Simulation summary

Within G₀W₀@r2SCAN, Ag2HgGeSeS3 [Pmn21] (start: r²SCAN, carriers: electrons) is found to have an electron mass by G0W0, in the lightest direction of 0.14 mₑ, an electron mass by G0W0, in the heaviest direction of 0.14 mₑ, an assured density-of-states mass of the electrons by G0W0 of 0.13 mₑ, a complexity factor of the electrons by G0W0 of 0.9 and an assured complexity factor of the electrons by G0W0 of 0.9.